Computed values

compound, case, functional, remark, result
wurtzite GaN doped with 33.3% Lu on the cation sites, "(0001) film, biaxial strain ε = -3%, one Ga₃₂Lu₁₆N₄₈ quasirandom cell, no domain walls", r2SCAN, the same calculation in r2SCAN+rVV10 missed its lab check, "d33,eff of a clamped film along the film normal 2.86 pm/V"
"Pca2₁ HfO₂ with 6.25% Mg on cation sites, compensated by vacancies on 3.12% of O sites", "(001) film, +2% biaxial strain, Hf₃₀Mg₂O₆₂ SQS cell, single domain, axis 1 = long axis, axis 3 ∥ P (fluorite reference)", r²SCAN+rVV10, not checked against measurements, "d33,eff of a clamped film along the film normal -3.78 pm/V"
"Pca2₁ ZrO₂:N (3.12% anion-site substitution, 1.56% of O sites vacant for charge compensation)", "single-domain (001)-oriented film, -2% biaxial strain, Zr₃₂O₆₁N₂ supercell, axis 1 along the long axis, axis 3 along the polarization referenced to fluorite", r2SCAN, not checked against measurements; functionals disagree widely, "d33,eff of a clamped film along the film normal -0.96 pm/V"
wurtzite GaN with 16.7% Mg and 16.7% Si on the cation sublattice, "(0001) film, biaxial strain ε = 0%, one Ga₃₂Mg₈Si₈N₄₈ quasirandom cell, no domain walls", PBEsol, the same calculation in r2SCAN+rVV10 missed its lab check, "d33,eff of a clamped film along the film normal 2.67 pm/V"
"Pca2₁ ZrO₂ with 6.25% Ba on cation sites, compensated by vacancies on 3.12% of O sites", "(111) film, -2% biaxial strain, Zr₃₀Ba₂O₆₂ SQS cell, single domain, axis 1 = long axis, axis 3 ∥ P (fluorite reference)", PBEsol, not checked against measurements, "d33,eff of a clamped film along the film normal -16.48 pm/V"
polar orthorhombic (Pca21) Hf0.5Zr0.5O2 with Sc on 6.25% of the cation sites and compensating vacancies on 1.56% of the O sites, "(111) film at -2% biaxial strain, one quasi-random Hf15Zr15Sc2O63 cell, single domain, axis 1 the long one and 3 along the polarization as counted from fluorite", LDA, not checked against measurements, "d33,eff of a clamped film along the film normal -2.39 pm/V"
polar orthorhombic (Pca21) HfO2 with Gd on 6.25% of the cation sites and compensating vacancies on 1.56% of the O sites, "(001) film at -2% biaxial strain, one quasi-random Hf30Gd2O63 cell, single domain, axis 1 the long one and 3 along the polarization as counted from fluorite", r2SCAN, not checked against measurements, "d33,eff of a clamped film along the film normal -1.82 pm/V"
wurtzite GaN with B on 4.17% of the cation sites, "(0001) film at -1% biaxial strain, one quasi-random Ga46B2N48 cell, single domain", r2SCAN, the same calculation in r2SCAN+rVV10 missed its lab check, "d33,eff of a clamped film along the film normal 1.29 pm/V"
O-deficient orthorhombic Pca2_1 Hf₀.₅Zr₀.₅O₂ with uncompensated vacancies on 1.56% of the O sites, "(111) film, +2% biaxial strain, Hf₁₆Zr₁₆O₆₃ SQS cell, single domain, axis 1 = long axis, axis 3 ∥ P (fluorite reference)", LDA, not checked against measurements, "d33,eff of a clamped film along the film normal -0.81 pm/V"
"Pca2₁ ZrO₂ with 12.5% Y on cation sites, compensated by vacancies on 3.12% of O sites", "(001) film, +2% biaxial strain, Zr₂₈Y₄O₆₂ SQS cell, single domain, axis 1 = long axis, axis 3 ∥ P (fluorite reference)", r²SCAN+rVV10, not checked against measurements; a more distorted form of the stress-free polar phase is lower, "d33,eff of a clamped film along the film normal -5.10 pm/V"
polar orthorhombic (Pca21) ZrO2 with Ga on 6.25% of the cation sites and compensating vacancies on 1.56% of the O sites, "(001) film at +3% biaxial strain, one quasi-random Zr30Ga2O63 cell, single domain, axis 1 the long one and 3 along the polarization as counted from fluorite", r²SCAN+rVV10, not checked against measurements; the polar phase is strongly distorted, "d33,eff of a clamped film along the film normal -6.59 pm/V"
"Pca2₁ HfO₂ with 3.12% Sr on cation sites, compensated by vacancies on 1.56% of O sites", "(001) film, -1% biaxial strain, Hf₃₁SrO₆₃ SQS cell, single domain, axis 1 = long axis, axis 3 ∥ P (fluorite reference)", r2SCAN, not checked against measurements, "d33,eff of a clamped film along the film normal -2.40 pm/V"
"polar o-phase HfO₂ with Si replacing 6.25% of the cations plane by plane, in adjacent cation planes normal to its b axis", "fully relaxed Hf₃₀Si₂O₆₄ supercell, single-domain, x_1 along the long axis and x_3 along P, with P referenced to fluorite", HSE06, not checked against measurements; the polar phase is strongly distorted; linear only in small strains, "effective piezoelectric coefficient d33,f of a clamped film along c -3.19 pm/V"
O-deficient orthorhombic Pca2_1 ZrO₂ with uncompensated vacancies on 3.12% of the O sites, "single-domain (001)-oriented film, -2% biaxial strain, Zr₃₂O₆₂ supercell, axis 1 along the long axis, axis 3 along the polarization referenced to fluorite", LDA, not checked against measurements, "d33,eff of a clamped film along the film normal -4.49 pm/V"
"Pca2₁ ZrO₂ with 3.12% Be on cation sites, compensated by vacancies on 1.56% of O sites", "(001) film, +2% biaxial strain, Zr₃₁BeO₆₃ SQS cell, single domain, axis 1 = long axis, axis 3 ∥ P (fluorite reference)", r2SCAN, not checked against measurements, "d33,eff of a clamped film along the film normal -9.65 pm/V"
"wz-AlN with Si and compensating vacancies on 6.25% and 2.08% of the cation lattice sites, respectively", "(0001) film, biaxial strain ε = -1%, one Al₄₄Si₃N₄₈ quasirandom cell, no domain walls", PBEsol, the same calculation in r2SCAN+rVV10 missed its lab check, "d33,eff of a clamped film along the film normal 3.81 pm/V"
"Pca2₁ ZrO₂ with 6.25% Y on cation sites, compensated by vacancies on 1.56% of O sites", "(111) film, 0% biaxial strain, Zr₃₀Y₂O₆₃ SQS cell, single domain, axis 1 = long axis, axis 3 ∥ P (fluorite reference)", r2SCAN, not checked against measurements, "d33,eff of a clamped film along the film normal -1.89 pm/V"
wurtzite GaN doped with 16.7% Lu on the cation sites, "(0001) film, biaxial strain ε = +3%, one Ga₄₀Lu₈N₄₈ quasirandom cell, no domain walls", r²SCAN+rVV10, this method missed its lab check, "d33,eff of a clamped film along the film normal 7.80 pm/V"
polar orthorhombic (Pca21) ZrO2 with Y on 6.25% of the cation sites and Ta on 6.25% of the cation sites, "(001) film at -2% biaxial strain, one quasi-random Zr28Y2Ta2O64 cell, single domain, axis 1 the long one and 3 along the polarization as counted from fluorite", r2SCAN, not checked against measurements, "d33,eff of a clamped film along the film normal -2.01 pm/V"
polar orthorhombic ZrO₂ with Ti substituting for 6.25% of the cations, "(111) film, +2% biaxial strain, Zr₃₀Ti₂O₆₄ SQS cell, single domain, axis 1 = long axis, axis 3 ∥ P (fluorite reference)", r2SCAN, not checked against measurements, "d33,eff of a clamped film along the film normal -0.42 pm/V"
"Pca2₁ HfO₂ with 3.12% Ca on cation sites, compensated by vacancies on 1.56% of O sites", "(001) film, -2% biaxial strain, Hf₃₁CaO₆₃ SQS cell, single domain, axis 1 = long axis, axis 3 ∥ P (fluorite reference)", r2SCAN, not checked against measurements, "d33,eff of a clamped film along the film normal -1.35 pm/V"
polar orthorhombic Hf₀.₅Zr₀.₅O₂ with Ge substituting for 6.25% of the cations, "(001) film, -2% biaxial strain, Hf₁₅Zr₁₅Ge₂O₆₄ SQS cell, single domain, axis 1 = long axis, axis 3 ∥ P (fluorite reference)", PBEsol, not checked against measurements, "d33,eff of a clamped film along the film normal -2.64 pm/V"
wurtzite AlN doped with 16.7% Lu on the cation sites, "(0001) film, biaxial strain ε = -3%, one Al₄₀Lu₈N₄₈ quasirandom cell, no domain walls", r²SCAN+rVV10, this method missed its lab check, "d33,eff of a clamped film along the film normal 3.10 pm/V"
"Pca2_1 ZrO₂:(Al,Si) with 12.5% Al and 6.25% Si on the cation sublattice and 3.12% charge-compensating V_O on the O sublattice", "at zero stress, single quasirandom Zr₂₆Al₄Si₂O₆₂ supercell without domain walls, tensor axes: 1 long axis, 3 along P (P = 0 in fluorite)", r2SCAN, not checked against measurements; the polar phase is strongly distorted, "effective piezoelectric coefficient d33,f of a clamped film along c -4.01 pm/V"